Calculated properties

r²SCAN predicts that plutonium oxybromide [P4/nmm] has an effective mass of holes in the a–b plane of 22 mₑ and a hole effective mass along c of 45 mₑ. r²SCAN+rVV10 predicts that Tl2SrSnCl6 [R3] has an effective mass of holes in the a–b plane of 1.9 mₑ and a hole effective mass along c of 8.1 mₑ. r²SCAN gives TbCuW2O8 [P-1] a hole effective mass along a direction 5° from [110] of 8.2 mₑ, a hole effective mass at 14° from the normal to the ab plane of 23 mₑ and a hole effective mass along a direction 14° from [1−10] of 32 mₑ. r²SCAN predicts that Li2YInS4 [P2/m] has a valence-band hole effective mass at an angle of 19° to the reciprocal axis a* of 0.61 mₑ, an effective mass of holes at 19° to the c-axis of 1.5 mₑ and a hole effective mass along the b axis of 1.7 mₑ. r²SCAN+U gives manganese(II) metaphosphate [C2/c] a hole effective mass at 6° from the normal to the ab plane of 28 mₑ. r²SCAN+rVV10 predicts that Li2CaCeCl8 [P-1] has a hole effective mass at 15° from the b axis of 3.3 mₑ and a valence-band hole effective mass at an angle of 15° to the reciprocal axis a* of 12 mₑ. r²SCAN+U predicts that Cs3Ag2UBr9 [P-3m1] has an effective mass of holes in the a–b plane of 2.2 mₑ and a hole effective mass along c of 5.7 mₑ. r²SCAN+U predicts that CaMg14NiO16 [Pmmm] has an effective mass of holes in the a direction of 3.6 mₑ and a hole effective mass along the b axis of 18 mₑ. r²SCAN+rVV10 gives RbMg4Sb3 [P4/mmm] an effective mass of holes in the a–b plane of 1.0 mₑ and a hole effective mass along c of 0.37 mₑ. r²SCAN+rVV10 gives Ba3InBi3 [Cmce] a hole effective mass along c of 0.21 mₑ, a hole effective mass along the b axis of 0.69 mₑ and an effective mass of holes in the a direction of 0.98 mₑ. r²SCAN+rVV10 predicts that C32H24N6O2 [P-1] has a hole effective mass along a direction 8° from [111] of 2.9 mₑ, a mh* (17° from a) of 6.0 mₑ and a hole effective mass along a direction 7° from [01−1] of 34 mₑ. r²SCAN+rVV10 predicts that KCuCl4 [P21/c] has a hole effective mass at 2° from the normal to the ab plane of 6.5 mₑ, a hole effective mass along the b axis of 9.5 mₑ and a mh* (2° from a) of 10 mₑ. r²SCAN+rVV10 gives C16H16N2O4Se [C2/c] a hole effective mass along c of 2.4 mₑ. r²SCAN+rVV10 gives germanium monoxide [Pmn21] a hole effective mass along c of 0.28 mₑ, a hole effective mass along the b axis of 0.59 mₑ and an effective mass of holes in the a direction of 0.94 mₑ. r²SCAN+rVV10 gives PHS2 [Pna21] an effective mass of holes in the a direction of 1.7 mₑ, a hole effective mass along the b axis of 2.4 mₑ and a hole effective mass along c of 6.2 mₑ. r²SCAN predicts that RbSb2(C2O4)F5 [P212121] has a hole effective mass along the b axis of 1.3 mₑ and an effective mass of holes in the a direction of 2.4 mₑ.